{"compound": "Ba-Ga compound BaGa2", "space_group": "P4/nmm", "system": "point defect Sn_Ga (site 2 of 2), 1/16 substitution", "method": "DFT-PBEsol", "lattice constant a [Å]": 4.637, "lattice constant c [Å]": 7.637, "mean distance from the doped site to its 4 nearest neighbours [Å]": 2.870, "change in volume per atom [%]": 1.521}
{"compound": "InGaPSb", "space_group": "P3m1", "method": "DFT-PBE", "lattice constant a [Å]": 4.273, "lattice constant c [Å]": 7.169, "density [g/cm³]": 4.941, "mean distance to the nearest neighbour [Å]": 2.594, "shortest distance between two atoms [Å]": 2.551}
{"compound": "Hf", "space_group": "Cmcm", "method": "DFT-PBE", "lattice constant a [Å]": 3.198, "lattice constant b [Å]": 5.547, "lattice constant c [Å]": 5.059, "density [g/cm³]": 13.21, "mean distance to the nearest neighbour [Å]": 3.131, "mean distance from Hf to its 12 nearest neighbours [Å]": 3.166, "expt.": "Hf (hcp (A3 type), P63/mmc): density = 13.3 g/cm³ (293 K, X-ray density)"}
{"compound": "beta-germanium nitride", "system": "point defect S_N (site 2 of 2), 1/16 substitution", "method": "DFT-PBEsol", "lattice constant a [Å]": 8.219, "lattice constant c [Å]": 3.128, "mean distance from the doped site to its 3 nearest neighbours [Å]": 2.251, "change in volume per atom [%]": 5.544}
{"compound": "antiperovskite Sc3InN", "space_group": "Pm-3m", "system": "point defect Pb_In, 12.5% Pb-doped", "method": "DFT-PBE", "lattice constant a [Å]": 4.472, "mean distance from the doped site to its 12 nearest neighbours [Å]": 3.181, "change in volume per atom [%]": 0.125}
{"compound": "RuNiSi2", "space_group": "Pmn21", "method": "DFT-r2SCAN", "lattice constant a [Å]": 3.034, "lattice constant b [Å]": 5.422, "lattice constant c [Å]": 6.201}
{"compound": "SnBiSbSe4", "space_group": "R3m", "method": "rev-vdW-DF2", "lattice constant a [Å]": 4.152, "lattice constant c [Å]": 39.16, "density [g/cm³]": 6.521, "mean distance to the nearest neighbour [Å]": 2.909, "mean spacing of the layers [Å]": 13.05}
{"compound": "hafnium zirconium titanium nitride (HfZr2TiN2)", "space_group": "Amm2", "method": "DFT-PBE", "lattice constant a [Å]": 3.229, "lattice constant b [Å]": 7.690, "lattice constant c [Å]": 7.292}
{"compound": "Ga2TeSe", "space_group": "R3m", "method": "PBE+D3(BJ)", "lattice constant a [Å]": 3.939, "lattice constant c [Å]": 24.30, "density [g/cm³]": 5.278, "mean distance to the nearest neighbour [Å]": 2.517, "mean spacing of the layers [Å]": 8.100}
{"compound": "Ga4Al2N3P3", "space_group": "P3m1", "system": "point defect C_N (site 1 of 3), 11.1% C-doped", "method": "DFT-PBEsol", "lattice constant a [Å]": 3.455, "lattice constant c [Å]": 17.55, "mean distance from the doped site to its 4 nearest neighbours [Å]": 2.006, "change in volume per atom [%]": -0.048}
{"compound": "vanadium molybdenum nitride (VMoN2)", "space_group": "P6_3/mmc", "system": "point defect W_V, 1/8 substitution", "method": "DFT-PBE", "lattice constant a [Å]": 2.800, "lattice constant c [Å]": 11.11, "mean distance from the doped site to its 6 nearest neighbours [Å]": 2.095, "change in volume per atom [%]": 1.151}
{"compound": "Pt3Se4Te2", "space_group": "P3m1", "system": "point defect Cl_Se (site 1 of 4), 1/16 substitution", "method": "PBE+D3(BJ)", "lattice constant a [Å]": 3.874, "lattice constant c [Å]": 14.65, "mean distance from the doped site to its 3 nearest neighbours [Å]": 2.641, "change in volume per atom [%]": 0.473}